Computed values

Q: What does ωB97M-V//ωB97X-D3(BJ) give for gaseous GaF3 (name: gallium trifluoride)?
A: The F 2p share of the orbital emptied by vertical ionization is 100 % and the root-mean-square radius of the orbital emptied by vertical ionization is 1.9 Å.